| crystal | symmetry | method | calculated least direct gap [eV] |
|---|---|---|---|
| Mg2CdSe3 | Cc | HSE06 | 2.84 |